MgV2O5 (Cmcm), double counting: following, kelvin: 600 by r²SCAN+DMFT at 600 K, paramagnetic → maximum persistent local moment μ_loc (one Cartesian component, paramagnetic DMFT) 1.01 μ_B, largest instantaneous local magnetic moment along one axis from DMFT 1.57 μ_B
Ba3Ir2O9 (R-3c), j: 1.2, double counting: following, kelvin: 600 by r²SCAN+DMFT at 600 K with J = 1.2 eV, paramagnetic → maximum persistent local moment μ_loc (one Cartesian component, paramagnetic DMFT) 2.16 μ_B, largest instantaneous local magnetic moment along one axis from DMFT 2.54 μ_B
popovite (Cu₅O₁₀As₂), double counting: following, kelvin: 600 by r²SCAN+DMFT at 600 K, paramagnetic → maximum persistent local moment μ_loc (one Cartesian component, paramagnetic DMFT) 0.88 μ_B, largest instantaneous local magnetic moment along one axis from DMFT 0.94 μ_B